Compound & Case & Method & Remark & Result \\
\hline
clean MgO(100) surface & ordered monolayer of C6H6O (R-OH → RO* + H*, R = phenyl, H* on a surface anion) & rev-vdW-DF2 & not checked against measurements; a small difference, which magnifies errors; at one density or more, protons moved, so the layer isn't quite the equation's product & energy change per molecule added on taking the packing density from 3.25 to 3.79 per nm² (negative if energy is released) -0.9 eV; energy change per molecule added on taking the packing density from 3.79 to 4.55 per nm² (negative if energy is released) -0.5 eV \\
bare tetragonal SrTiO3(001), TiO2-ended & ordered monolayer of C6H6O (R-OH → RO* + H*, R = phenyl, H* on a surface anion) & optB88-vdW on rev-vdW-DF2 geometries & not checked against measurements; a small difference, which magnifies errors & energy change per molecule added on taking the packing density from 2.20 to 3.30 per nm² (negative if energy is released) -1.6 eV; energy change per molecule added on taking the packing density from 3.30 to 4.95 per nm² (negative if energy is released) -1.7 eV \\
clean rutile GeO$_{2}$(110) slab & ordered monolayer of the alcohol C10H5F17O (R-OH → RO* + H*, R = 1H,1H,2H,2H-perfluorodecyl, H* on a surface anion) & BEEF-vdW on rev-vdW-DF2 geometries & not checked against measurements; sensitive to the slab's thickness; a small difference, which magnifies errors & energy change per molecule added on taking the packing density from 2.24 to 2.80 per nm² (negative if energy is released) -2.3 eV \\
clean AlN(10$\bar{1}$0) surface & ordered monolayer of the carboxylic acid C13H26O2 (R-COOH → RCOO* + H*, R = dodecyl, H* on a surface anion) & optB88-vdW on rev-vdW-DF2 geometries & not checked against measurements; a small difference, which magnifies errors & energy change per molecule added on taking the packing density from 2.59 to 3.24 per nm² (negative if energy is released) -6.3 eV; energy change per molecule added on taking the packing density from 3.24 to 4.32 per nm² (negative if energy is released) -3.8 eV \\
clean Ag(111) single-crystal surface & ordered monolayer of the sulfonic acid C12H26O3S (R-SO3H → RSO3* + ½ H2, R = dodecyl) & BEEF-vdW on rev-vdW-DF2 geometries & not checked against measurements; a small difference, which magnifies errors & energy change per molecule added on taking the packing density from 3.47 to 3.97 per nm² (negative if energy is released) -1.4 eV; energy change per molecule added on taking the packing density from 3.97 to 4.63 per nm² (negative if energy is released) -0.5 eV \\
adsorbate-free monoclinic ZrO$_{2}$($\bar{1}$11) surface & ordered monolayer of the thiol C7H8S (R-SH → RS* + H*, R = benzyl, H* on a surface anion) & BEEF-vdW on rev-vdW-DF2 geometries & not checked against measurements; a small difference, which magnifies errors; at one density or more, protons moved, so the layer isn't quite the equation's product & energy change per molecule added on taking the packing density from 2.25 to 4.51 per nm² (negative if energy is released) -0.6 eV \\
H-terminated Ge(111) (one H per surface Ge atom) & ordered monolayer of the alkene C10H20 (Ge-H* + R-CH=CH2 → Ge-CH2CH2R*, R = octyl) & optB88-vdW on rev-vdW-DF2 geometries & not checked against measurements; a small difference, which magnifies errors & energy change per molecule added on taking the packing density from 3.61 to 4.81 per nm² (negative if energy is released) -2.4 eV \\
clean Au(111) single-crystal surface & ordered monolayer of the phosphonic acid C12H11O3P (R-PO(OH)2 → RPO3H* + ½ H2, R = biphenyl-4-yl) & r²SCAN+rVV10 on rev-vdW-DF2 geometries & not checked against measurements; without the herringbone reconstruction; a small difference, which magnifies errors & energy change per molecule added on taking the packing density from 3.43 to 3.92 per nm² (negative if energy is released) -1.8 eV; energy change per molecule added on taking the packing density from 3.92 to 4.58 per nm² (negative if energy is released) -2.0 eV \\
unpassivated (10$\bar{1}$0) face of wurtzite ZnO & ordered monolayer of the phosphonic acid C11H25O4P (R-PO(OH)2 → RPO3H* + H*, R = 11-hydroxyundecyl, H* on a surface anion) & r²SCAN+rVV10 on rev-vdW-DF2 geometries & not checked against measurements; a small difference, which magnifies errors; at one density or more, protons moved, so the layer isn't quite the equation's product & energy change per molecule added on taking the packing density from 2.39 to 2.98 per nm² (negative if energy is released) -4.1 eV \\
clean GaN(10$\bar{1}$0) surface & ordered monolayer of the phosphonic acid C4H11O3P (R-PO(OH)2 → RPO3H* + H*, R = butyl, H* on a surface anion) & optB88-vdW on rev-vdW-DF2 geometries & not checked against measurements; a small difference, which magnifies errors; at one density or more, protons moved, so the layer isn't quite the equation's product & energy change per molecule added on taking the packing density from 2.43 to 3.04 per nm² (negative if energy is released) -6.0 eV; energy change per molecule added on taking the packing density from 3.04 to 4.06 per nm² (negative if energy is released) -2.2 eV \\
bare rutile SnO2(110) & ordered monolayer of the phosphonic acid C6H7O3P (R-PO(OH)2 → RPO3H* + H*, R = phenyl, H* on a surface anion) & optB88-vdW on rev-vdW-DF2 geometries & not checked against measurements; sensitive to the slab's thickness; a small difference, which magnifies errors; at one density or more, a proton has passed between the heads, so the equation gives their average form; at one density or more, protons moved, so the layer isn't quite the equation's product & energy change per molecule added on taking the packing density from 2.33 to 3.11 per nm² (negative if energy is released) -2.7 eV \\
clean Al(111) single-crystal surface & ordered monolayer of the thiol C4H10S (R-SH → RS* + ½ H2, R = butyl) & optB88-vdW on rev-vdW-DF2 geometries & not checked against measurements; a thicker slab binds a little more weakly; a small difference, which magnifies errors & energy change per molecule added on taking the packing density from 3.63 to 4.15 per nm² (negative if energy is released) -1.5 eV; energy change per molecule added on taking the packing density from 4.15 to 4.84 per nm² (negative if energy is released) -1.3 eV \\
clean rutile TiO$_{2}$(110) slab & ordered monolayer of the carboxylic acid C3H6O2 (R-COOH → RCOO* + H*, R = ethyl, H* on a surface anion) & BEEF-vdW on rev-vdW-DF2 geometries & not checked against measurements; sensitive to the slab's thickness; a small difference, which magnifies errors; at one density or more, not every molecule is bonded to the surface; at one density or more, protons moved, so the layer isn't quite the equation's product & energy change per molecule added on taking the packing density from 3.49 to 5.23 per nm² (negative if energy is released) -0.8 eV \\
clean Ta(110) single-crystal surface & ordered monolayer of the alkyne C12H5F17 (R-C≡CH → RCC* + ½ H2, R = 1H,1H,2H,2H-perfluorodecyl) & r²SCAN+rVV10 on rev-vdW-DF2 geometries & not checked against measurements; a small difference, which magnifies errors & energy change per molecule added on taking the packing density from 2.61 to 3.26 per nm² (negative if energy is released) -5.4 eV; energy change per molecule added on taking the packing density from 3.26 to 3.72 per nm² (negative if energy is released) -5.0 eV \\
clean Rh(111) single-crystal surface & ordered monolayer of the carboxylic acid C9H18O2 (R-COOH → RCOO* + ½ H2, R = octyl) & rev-vdW-DF2 & not checked against measurements; a small difference, which magnifies errors & energy change per molecule added on taking the packing density from 4.02 to 4.60 per nm² (negative if energy is released) -1.4 eV; energy change per molecule added on taking the packing density from 4.60 to 5.36 per nm² (negative if energy is released) -1.3 eV \\
α-Al$_{2}$O$_{3}$(0001) (hydroxylated, 15.3 μ-OH/nm²) & ordered monolayer of the aminosilane C15H33NSi (O-H* + R-SiMe2(NMe2) → O-SiMe2R* + HNMe2, R = undec-10-enyl) & r²SCAN+rVV10 on rev-vdW-DF2 geometries & not checked against measurements; a small difference, which magnifies errors & energy change per molecule added on taking the packing density from 2.04 to 2.56 per nm² (negative if energy is released) -0.7 eV; energy change per molecule added on taking the packing density from 2.56 to 3.41 per nm² (negative if energy is released) 2.3 eV \\
clean Cu(100) single-crystal surface & ordered monolayer of the phosphonic acid C12H11O3P (R-PO(OH)2 → RPO3H* + ½ H2, R = biphenyl-4-yl) & BEEF-vdW on rev-vdW-DF2 geometries & not checked against measurements; a small difference, which magnifies errors & energy change per molecule added on taking the packing density from 3.94 to 4.51 per nm² (negative if energy is released) 0.0 eV \\